First-principles data

Formula & Space group & Theory & Mean bond length between the Cr site and its 3 nearest neighbours [Å] \\
\hline
Ca2CrN2 & C2/m, #12 & r2SCAN meta-GGA & 1.828 \\